Computed values

## Pt2B [Pnnm]
SCAN results
calculated band gap E_g: 0.0 eV

## Mg2MoN3 [C2/c]
PBEsol+DMFT results
calculated band gap E_g: 0.0 eV